First-principles data

formula, system, method, remark, result
(0001) face of beta-Si3N4 carrying 6.0 NH2 and 6.0 NH groups per square nanometer, "etch step (*N)2(*NH)Hf(NH2) + HCl(g) → (*N)2(*NH)HfCl + NH3(g) (HCl replacing NH2; Hf in place of the reacting Si atom; the site also has a dative bond to *NH), periodic slab with a lateral area of 1.50 nm²", r2SCAN+rVV10, the saddle covers only a later part of the step; the saddle may be that of another motion, Hf-Cl distance at the transition state (a bond that the reaction forms) 2.49 Å; N-H distance at the transition state (a bond that the reaction forms) 1.02 Å; chlorine–hydrogen separation in the transition state for the bond that breaks 2.29 angstrom; hafnium–nitrogen separation in the transition state for the bond that breaks 3.60 angstrom
amorphous ternary oxide containing gallium and zinc in a mole ratio of 2 to 1, "Zn atom (bonded to 4 O; 3.45 Å from the defect) at interstitial H (charge +1; as a hydroxyl; nearest metals Ga at 2.3 Å, Zn at 2.5 Å, Zn at 2.5 Å, Ga at 2.9 Å and Ga at 3.1 Å)", r²SCAN, such values missed their lab check; a learned potential made the glass, ⁶⁷Zn quadrupolar coupling constant C_Q 5.6 MHz; quadrupolar asymmetry 0.73
dissociation of SiH4* into SiH3* and H* on the Si-terminated Mo3Si(110) surface precovered with 8.9 Si atoms/nm², simulation cell of 1.35 nm² in the surface plane, rev-vdW-DF2, not checked against measurements, "reaction energy relative to isolated adsorbed species, without coadsorbate interactions -0.86 eV"
Ge-Si bond oxidation in an aqueous medium with HO2⁻ as the oxidant (SiGe represented by a Ge(SiH3)F2-SiH3 cluster), "microsolvated by 3 additional H2O, c(etchant) = 1 mol/L, oxidation in multiple steps", B3LYP-D4/C-PCM, "this method missed its lab check; rough, as its top isn't a saddle; ωB97M-V's barriers for Ge and SiGe are far above those from measured etch rates", G(top) − G(bottom) at 25 °C for the two points that set the ωB97M-V barrier 46.1 kJ mol⁻¹
Rh substituting for one Ir atom at a depth of 4.4 Å in Al/Ir-terminated IrAl(110), -, BEEF-vdW on rescaled rev-vdW-DF2 geometries, the same calculation in rev-vdW-DF2 missed its lab check on pure metals, Rh_Ir defect formation energy with chemical potentials from solid Rh and solid Ir -0.24 eV
the reactant complex of the gas-phase protolysis VCl4 + N2H4 → V(NH2NH)Cl3 + HCl, doublet, ωB97X-D3(BJ), -, H–Cl separation for the bond created by the reaction 2.66 angstrom; Mayer bond order of the H–Cl bond formed in the reaction 0.03
single water molecule incorporated molecularly or as two hydroxyl groups in amorphous indium gallium zinc oxide (In:Ga:Zn = 1:1:4), "mean over sites next to voids, EF = E_CBM, referenced to gas-phase water", HSE06, "a learned potential made the glass; not checked against measurements, and a related check on crystals missed; without dispersion", "energy of formation, q = 0, as an intact molecule -0.46 eV"
the reaction HCOOH* → HCO* + OH* on Ir(211) precovered with 1.6 (Cp) per nm², 1.82 nm² cell, harmonic transition-state theory on optB88-vdW//rev-vdW-DF2, the same calculation in rev-vdW-DF2 missed its lab check on clean surfaces' barriers, "200 °C forward rate constant, log10(k/s⁻¹) 7.6; 300 °C forward rate constant, log10(k/s⁻¹) 8.3; 400 °C forward rate constant, log10(k/s⁻¹) 8.8; lg(k_rev/s⁻¹) at 300 °C, site-normalised, unit coverages 1.4"